DFT results

With revTPSS, we obtain for perovskite CrYO3 ((100) plane strained biaxially by +2%) (remark: not the ground state) a magnetic moment per atom of 0.6 Bohr magnetons per atom.

Calculations on InBN2 (space group P-4m2) with HSE06 yield a calculated band gap of 2.0 eV.